Simulation summary

Within LAK ΔSCF on r2SCAN geometries, a Zn atom (with a share of the trapped electrons; neighbours O at 1.96 and 1.97 Å; nearest metal Ga at 2.40 Å; 4.02 Å from the defect) at an O vacancy holding one H (charge -1; as H on metal; the missing O was bonded to 1 Ga and 3 Zn; nearest metals Ga at 1.7 Å, Zn at 1.8 Å, Zn at 2.1 Å, Ga at 3.7 Å and In at 3.7 Å) in amorphous InGaZnO4 of low density (4.75 g/cm³) (remark: not checked against measurements; a learned potential made the glass; it may ionize in a larger cell; metals trap two of the electrons, and in HSE06 such forms are almost never as stable as charge +1; without the cell's charged background, about 0.2 eV higher per unit of positive charge) is found to have a XPS chemical shift ΔE$_b$ of the Zn 2p level relative to its mean in the defect-free film of -0.24 eV.